Computed values

crystal, system, functional, remark, result
Ti on W's site in free-standing monolayer WSe2 (2H) under 2% biaxial tension, -, dielectric-dependent range-separated hybrid r2SCAN, -, maximum stable defect charge q_max 1 e; lowest stable charge state -2 e
nitrogen vacancy near the HfO₂/GaN(0001) interface, "3.5 Å inside GaN from its N-polar (0001̄) interface with HfO₂ (interface 2), bonded to 4 Ga", DFT (r2SCAN), one site in one model; the same calculation in HSE06 missed its lab check, defect effective U parameter centered on charge state +2 -0.08 eV; defect effective U parameter centered on charge state +1 2.40 eV; defect effective U parameter centered on charge state 0 -0.14 eV